DFT results

| formula | space group | case | functional | remark | result | measured |
|---|---|---|---|---|---|---|
| Eu$_{11}$Zn$_{6}$Sb$_{12}$ | C2/m | - | r²SCAN+rVV10 | - | rigidity modulus 31 GPa; Young's modulus 74 GPa | - |
| Cu$_{8}$Ge$_{3}$ | C2/m | - | r2SCAN meta-GGA | - | volume per atom 12.6 A^3/atom | - |
| Ca$_{2}$AgTaO$_{6}$ | P2$_{1}$/m | substitutional zinc impurity at the silver site | the study of a defect in HSE06 (with r²SCAN's lattice and size correction) | - | HSE06 donor ionization energy 0.61 eV; defect acceptor charge transition level (CTL) relative to E$_{V}$ from the HSE06 hybrid functional 1.16 eV; deepest defect transition level measured from the nearer of the VBM and CBM (HSE06) 0.68 eV | - |
| V$_{2}$As$_{4}$O$_{15}$ | P2$_{1}$ | (100) surface | r2SCAN meta-GGA | - | specific surface energy 0.50 J m⁻² | - |
| Ba$_{2}$CdAs$_{2}$ | Ibam | - | HSE06 hybrid DFT | - | calculated E$_{gap}$ 1.26 eV | - |
| CeTiGe | I4/mmm | (001) surface | r2SCAN meta-GGA | - | molecular H$_{2}$ adsorption energy (DFT, r2SCAN) -0.51 eV | - |
| AcMgAgP$_{2}$ | P3m1 | - | r2SCAN meta-GGA | - | net magnetization 0.00 μB per atom | - |
| GaSnTe | R$\bar{3}$m | - | HSE06 hybrid DFT | - | calculated E$_{gap}$ 0.00 eV | - |
| GdCoGa2 | Cmcm | - | r2SCAN meta-GGA | the magnetic order is undecided | net magnetization 1.82 μB per atom | - |
| W7Mo | Im-3m | (110) surface, slab: large | RPBE | - | RPBE adsorption energy of H$_{2}$O -0.32 eV; RPBE adsorption energy of NH$_{3}$ -0.71 eV; E$_{ads}$(H$_{2}$O) − E$_{ads}$(NH$_{3}$) (RPBE) 0.396 eV | - |
| Sr2AgO2Cl | R-3m | - | r²SCAN+U ΔSCF, scaled to measurement | - | estimated position of the lowest-energy 4f–5d absorption of trivalent cerium 2.75 eV | - |
| Fe$_{13}$Co$_{3}$ | Pm$\bar{3}$m | - | r2SCAN meta-GGA | - | calculated E$_{gap}$ 0.00 eV | - |
| Na$_{2}$Zn$_{2}$O$_{3}$ | P4$_{3}$2$_{1}$2 | (100) surface | r2SCAN meta-GGA | - | specific surface energy 0.83 J m⁻² | - |
| MgCd7O8 | P3m1 | Bi on Mg's site | a hydrogen-like model (on r²SCAN's band mass) | a hydrogen-like estimate | HSE06 donor ionization energy 0.02 eV | - |
| TiPd$_{5}$Ge | P4/mmm | (001) surface | r2SCAN meta-GGA | - | specific surface energy 1.45 J m⁻² | - |
| Sc$_{4}$Bi$_{3}$Te | Cmmm | fluorine interstitial defect | r²SCAN+rVV10 | sensitive to the k-mesh | interstitial fluorine binding energy 3.47 eV | - |
| Sm$_{2}$Fe$_{4}$Co$_{13}$ | R3m | - | r2SCAN meta-GGA | - | E$_{form}$ -0.07 eV per atom | - |
| Ti$_{6}$O | P$\bar{3}$1c | - | r2SCAN meta-GGA | - | rigidity modulus 30 GPa; Young's modulus 84 GPa | - |
| Y3Sb2S | P-3m1 | - | r2SCAN meta-GGA | - | elongation of the equilibrium crystal shape 1; flatness of the equilibrium crystal shape 1; largest {hkl} Wulff area fraction 100 %; ⟨γ⟩_Wulff 0.561 J m⁻²; formation energy of a 5 nm nanoparticle -1.508 eV per atom; sphericity of the Wulff shape 0.81 | - |
| Ag$_{2}$ZrF$_{7}$ | P2$_{1}$/c | - | HSE06 hybrid DFT | - | calculated E$_{gap}$ 0.58 eV | - |
| ordered Cd$_{0.75}$Zn$_{0.25}$S | P$\bar{4}$3m | (110) surface | r²SCAN+rVV10 | - | specific surface energy 0.60 J m⁻² | - |
| Cu2InTe3 | Cc | neutral Te vacancy, Te-rich | r²SCAN+rVV10 | - | defect formation enthalpy ΔH$_{f}$ 2.33 eV | - |
| TlMn4S8 | R-3m | - | r2SCAN meta-GGA | - | elongation of the equilibrium crystal shape 1; flatness of the equilibrium crystal shape 4.1; largest {hkl} Wulff area fraction 57 %; ⟨γ⟩_Wulff 0.179 J m⁻²; formation energy of a 5 nm nanoparticle -0.720 eV per atom | - |
| NaFe$_{6}$Ge$_{6}$ | Immm | (001) surface | the study of adsorption in BEEF-vdW (on RPBE's structures) | - | standard deviation of the hydrogen adsorption energy over the BEEF-vdW ensemble 0.14 eV; standard deviation of the nitrogen adsorption energy over the BEEF-vdW ensemble 0.24 eV; BEEF-vdW ensemble uncertainty in the adsorption energy difference between H and N 0.16 eV | - |
| ScNi$_{2}$In | Fm$\bar{3}$m | - | r²SCAN+rVV10 | - | volume per atom 14.9 A^3/atom | - |
| Magnéli phase V$_{5}$O$_{9}$ | - | - | HSE06 hybrid DFT | - | calculated E$_{gap}$ 0.77 eV | band gap = 0.2 eV |
| Cu2CdSiSeS3 | Cm | - | r2SCAN meta-GGA | - | minimum swap energy ΔE$_{swap}$ over pairs of unlike atoms 0.43 eV | - |
| Ti3Re2Ga | P4/mmm | - | r2SCAN meta-GGA | - | volume per atom 15.2 A^3/atom | - |
| HfTaGaC | P6$_{3}$mc | - | r2SCAN meta-GGA | - | volume per atom 15.0 A^3/atom | - |
| MnSc2O4 | Imma | - | r2SCAN meta-GGA | - | rigidity modulus 56 GPa; Young's modulus 150 GPa | - |
| HfMoN$_{2}$ | Pmmn | - | r2SCAN meta-GGA | - | net magnetization 0.00 μB per atom | - |
| NbMnCo$_{4}$ | F$\bar{4}$3m | (111) surface | r2SCAN meta-GGA | - | E$_{ads}$(O) from r2SCAN -1.71 eV; E$_{ads}$(C) from r2SCAN 1.73 eV; E$_{ads}$(C) − E$_{ads}$(O) (r2SCAN) 3.438 eV | - |